Calculated properties

Crystal, Space group, Case, Functional, Remark, Electron effective mass [m_e]
GeSi2, Cm, -, mBJ, doubtful, 0.32
ordered Zr0.25Ti0.75O2, P2, +1.6% strain applied along the [001] axis, PBEsol+U, doubtful, 4.03
InSbSTe2, Pm, at the lattice parameters of BiSbSTe2, DFT (PBEsol), doubtful: the gap is so narrow that the bands may be inverted, 0.29
P-gold monobromide, -, -2.25% strain applied along the [100] axis, revPBE+D3(BJ), -, 0.60
ordered Sn0.5Ge0.5O, Cmc21, -, r2SCAN meta-GGA, -, 0.44
ordered Hf0.5Ti0.5SiO4, I-4m2, at the lattice parameters of HfZrSi2O8, DFT (PBE), doubtful, 3.84
ordered Sc0.5Ga0.5N, P3m1, -, DFT (PBE), -, 0.21
ordered BaZr0.5Ti0.5O3, P4/mmm, -, DFT (PBE), -, 0.64
MgCdSe2, P3m1, -, DFT (PBEsol), -, 0.12
TaVMoO8, Cm, -, r2SCAN meta-GGA, -, 1.23
K3TaNb2O9, Cm, "+2% biaxial strain in (100), no Poisson relaxation", DFT (PBEsol), -, 0.68
ordered PbS0.5Se0.5, P4/nmm, "+1.5% biaxial strain in (001), no Poisson relaxation", WC, -, 0.13
rubidium telluride (Rb2Te), P63/mmc, under an applied pressure of 1.5 GPa, vdW-DF-cx, -, 0.23
ZnSnO2, P4mm, -, PBE+D3(BJ), doubtful, 0.32
aphthitalite (K1.5Na0.5SO4), -, -, GLLB-SC, -, 0.57
HfSnO4, P-4m2, -, DFT (PBE), -, 0.28